Simulation summary

We ran r2SCAN+rVV10 on the band of the bend of OH bonded to Si (mixed with the Si-O stretch of OH bonded to Si; the lower in wavenumber of 2 such; 3 modes per cell) at the reacting site before the step O-H* + Si(nPr)Cl3 → O-Si(nPr)Cl2* + HCl on (101) surface of α-cristobalite SiO2 with 4.9 Q³ silanols/nm² (simulation cell of 1.6 nm²) and found that its band composition (share of the assigned motion) is 64 %.
When the band of the bend of SiH bonded to C and two Si (mixed with the skeletal bend at C bonded to four Si; C-Si stretch of SiH2 bonded to C and Si; the highest in wavenumber of 3 such; one mode per cell) at the reacting site after the step Si2H6(g) → Si2H5* + H* (at the two atoms of one dimer (bare Si and bare C)) on silicon (001) (clean, 2x1 reconstruction) (simulation cell of 2.4 nm²) is calculated with r2SCAN+rVV10 (remark: the product may have lower forms), the band composition (share of the assigned motion) is 36 %.
When the band of the antisymmetric Hf-O stretch of O bonded to two Al and Hf (mixed with the skeletal bend at Al bonded to six O; one mode per cell) at the reacting site after the step O-H* + O-HfCl3* → (O)2HfCl2* + HCl (earlier: HfCl4 binds at O-H and loses Cl as HCl) on hydroxylated (0001) surface of α-Al2O3 at a bridging OH coverage of 15.3 nm⁻² (simulation cell of 1.4 nm²) is calculated with r2SCAN+rVV10 (remark: the product may have lower forms; less sure, as it couples to atoms that were held), the band composition (share of the assigned motion) is 51 %.
When the band of the rock of NH2 bonded to Si (mixed with the rock of CH2 bonded to C and N; rock of CH3 bonded to C; the 3rd highest in wavenumber of 3 such; one mode per cell) at the reacting site after the step N-H* + Hf(NEtMe)4 → N-Hf(NEtMe)3* + HNEtMe on (0001) surface of β-Si3N4 bearing 6.0 NH2 and 6.0 NH per square nanometer (simulation cell of 1.5 nm²) is calculated with r2SCAN+rVV10 (remark: the product may have lower forms), the band composition (share of the assigned motion) is 43 %.